LAK on r²SCAN geometries gives an O atom (bonded to 1 In and 2 Zn; 2.93 Å from the defect) at an O vacancy holding two H (charge 0; as two H on metals; the missing O was bonded to 4 Zn; nearest metals Zn at 1.8 Å, Zn at 2.1 Å, Zn at 2.4 Å, Zn at 2.8 Å and Ga at 3.4 Å) in amorphous InGaZnO_x (In/Ga/Zn molar ratio 1/3/6) (remark: such values missed their lab check; a learned potential made the glass) a quadrupole coupling C_Q of ¹⁷O of 4.19 MHz.
r²SCAN predicts that an O atom (bonded to 3 In and 1 Ga; to 2 In and 1 Ga without the defect; 1.52 Å from the defect) at an O vacancy (charge +2; the missing O was bonded to 3 In and 1 Ga; nearest metals Ga at 1.8 Å, In at 2.1 Å, In at 2.1 Å, In at 2.6 Å and Ga at 3.8 Å) in amorphous In-Ga oxide (In:Ga = 2:1) (remark: such values missed their lab check; a learned potential made the glass; includes a lasting rearrangement of the glass) has a quadrupole coupling C_Q of ¹⁷O of -2.44 MHz and a field-gradient asymmetry η of 0.24.
r²SCAN predicts that an O atom (neighbours Ga at 1.84 Å (which has 4 O), In at 2.10 Å (6 O), In at 2.16 Å (5 O); 2.51 Å from the defect) at interstitial H (charge -1; as H on metal; nearest metals In at 1.8 Å, In at 1.9 Å, Ga at 2.6 Å, Ga at 3.0 Å and Ga at 3.1 Å) in a-InGaO (In:Ga = 1:2) (remark: such values missed their lab check; a learned potential made the glass; usually not the lowest form at this charge; includes a lasting rearrangement of the glass) has a quadrupole coupling C_Q of ¹⁷O of 5.12 MHz and a field-gradient asymmetry η of 0.48.
HSE06 on r²SCAN geometries gives an O atom (bonded to 3 Ga at 1.90 to 1.92 Å) in amorphous Ga-Zn oxide (Ga:Zn = 2:1) (defect-free, quenched sample 7) (remark: such values missed their lab check; a learned potential made the glass) a quadrupole coupling C_Q of ¹⁷O of 6.50 MHz.
LAK on r²SCAN geometries gives an O atom (bonded to 4 In; 3.49 Å from the defect) at interstitial H (charge +1; as a hydroxyl; nearest metals Zn at 2.5 Å, Zn at 2.5 Å, In at 2.7 Å, In at 2.7 Å and In at 2.8 Å) in a-InZnO (In:Zn = 5:1) (remark: such values missed their lab check; a learned potential made the glass) a quadrupole coupling C_Q of ¹⁷O of 2.06 MHz.
HSE06 on r²SCAN geometries predicts that an O atom (bonded to 3 In and 1 Ga at 1.87 to 2.17 Å) in a-InGaO (In:Ga = 3:1) (pristine structure from quench run 5) (remark: such values missed their lab check; a learned potential made the glass) has a quadrupole coupling C_Q of ¹⁷O of 1.94 MHz.
r²SCAN gives an O atom (bonded to 1 In and 3 Zn; 2.58 Å from the defect) at interstitial H (charge +1; as a hydroxyl; nearest metals Zn at 2.4 Å, Zn at 2.5 Å, In at 2.5 Å, Ga at 2.7 Å and In at 2.7 Å) in amorphous InGaZnO_x (In/Ga/Zn molar ratio 2/1/3) (remark: such values missed their lab check; a learned potential made the glass; includes a lasting rearrangement of the glass) a quadrupole coupling C_Q of ¹⁷O of 2.27 MHz and a field-gradient asymmetry η of 0.71.
HSE06 on r²SCAN geometries predicts that an O atom (bonded to 1 Ga and 2 Zn; 3.49 Å from the defect) at an O vacancy holding one H (charge +1; as H on metal; the missing O was bonded to 3 Ga; nearest metals Ga at 1.9 Å, Ga at 2.0 Å, Ga at 2.3 Å, Ga at 3.4 Å and Ga at 3.4 Å) in amorphous Ga-Zn oxide (Ga:Zn = 5:1) (remark: such values missed their lab check; a learned potential made the glass) has a quadrupole coupling C_Q of ¹⁷O of 5.44 MHz.
HSE06 on r²SCAN geometries predicts that an O atom (bonded to 1 Ga and 3 Zn; 3.75 Å from the defect) at an O vacancy (charge 0; the missing O was bonded to 3 In; nearest metals In at 1.8 Å, In at 2.0 Å, In at 2.5 Å, Zn at 3.4 Å and Ga at 3.5 Å) in amorphous InGaZnO_x (In/Ga/Zn molar ratio 2/3/1) (remark: such values missed their lab check; a learned potential made the glass) has a quadrupole coupling C_Q of ¹⁷O of -1.89 MHz.
r²SCAN predicts that an O atom (bonded to 3 In and 1 Zn; 2.83 Å from the defect) at an O vacancy holding one H (charge -1; as H on metal; the missing O was bonded to 2 In and 2 Zn; nearest metals Zn at 1.8 Å, Zn at 2.0 Å, In at 2.1 Å, In at 2.6 Å and Zn at 3.8 Å) in amorphous InGaZnO4 (remark: such values missed their lab check; a learned potential made the glass; it may ionize in a larger cell; metals trap two of the electrons, and in HSE06 such forms are almost never as stable as charge +1; the sign means little, as η is near 1) has a quadrupole coupling C_Q of ¹⁷O of -2.29 MHz and a field-gradient asymmetry η of 0.93.
HSE06 on r²SCAN geometries gives an O atom (bonded to 1 In and 2 Ga; 3.14 Å from the defect) at an O vacancy (charge 0; the missing O was bonded to 1 In and 2 Ga; nearest metals Ga at 1.3 Å, Ga at 1.4 Å, In at 2.6 Å, Ga at 3.3 Å and In at 3.7 Å) in amorphous In-Ga oxide (In:Ga = 1:5) (remark: such values missed their lab check; a learned potential made the glass) a quadrupole coupling C_Q of ¹⁷O of 4.24 MHz.
r²SCAN predicts that an O atom (bonded to 2 Ga and 1 Zn at 1.84 to 1.97 Å) (the lower in coupling of 2 such) in amorphous Ga-Zn oxide (Ga:Zn = 1:1) (defect-free, quenched sample 3) (remark: such values missed their lab check; a learned potential made the glass) has a quadrupole coupling C_Q of ¹⁷O of 5.98 MHz and a field-gradient asymmetry η of 0.32.
LAK on r²SCAN geometries gives an O atom (bonded to 3 In; 2.35 Å from the defect) at interstitial H (charge +1; as a hydroxyl; nearest metals Ga at 2.4 Å, In at 2.7 Å, Ga at 3.0 Å, Zn at 3.1 Å and Ga at 3.4 Å) in amorphous InGaZnO_x (In/Ga/Zn molar ratio 1/4/1) (remark: such values missed their lab check; a learned potential made the glass) a quadrupole coupling C_Q of ¹⁷O of 4.59 MHz.
LAK on r²SCAN geometries gives an O atom (bonded to 3 In; 3.88 Å from the defect) at an O vacancy holding two H (charge +2; as one H on metal and a hydroxyl; the missing O was bonded to 2 In and 2 Zn; nearest metals Zn at 2.2 Å, In at 2.2 Å, Zn at 2.3 Å, In at 2.6 Å and In at 2.9 Å) in a-InZnO (In:Zn = 2:1) (remark: such values missed their lab check; a learned potential made the glass; includes a lasting rearrangement of the glass) a quadrupole coupling C_Q of ¹⁷O of 3.28 MHz.
LAK on r²SCAN geometries gives an O atom (bonded to 3 In and 1 Zn; 3.10 Å from the defect) at an O vacancy (charge +2; the missing O was bonded to 2 In and 2 Zn; nearest metals Zn at 2.4 Å, In at 2.5 Å, Zn at 2.7 Å, In at 2.8 Å and Zn at 2.9 Å) in a-InZnO (In:Zn = 1:1) (remark: such values missed their lab check; a learned potential made the glass) a quadrupole coupling C_Q of ¹⁷O of -3.07 MHz.
r²SCAN gives an O atom (bonded to 1 In and 3 Zn; 2.90 Å from the defect) (the lower in coupling of 2 such) at an O vacancy holding two H (charge +2; as one H on metal and a hydroxyl; the missing O was bonded to 1 In and 3 Zn; nearest metals Zn at 1.9 Å, Zn at 2.0 Å, In at 2.2 Å, Zn at 2.2 Å and Zn at 2.8 Å) in a-InZnO (In:Zn = 1:2) (remark: such values missed their lab check; a learned potential made the glass; the sign means little, as η is near 1) a quadrupole coupling C_Q of ¹⁷O of -1.50 MHz and a field-gradient asymmetry η of 0.90.